## rhombohedral NaRhS2 (sodium rhodium sulfide) (R-3m)
HSE06 hybrid DFT results
density ρ: 3.762 g/cm³
mean NN distance: 2.431 Å
a: 3.591 Å
c-axis lattice parameter: 22.54 Å
mean Na-site bond distance (CN = 2): 2.591 Å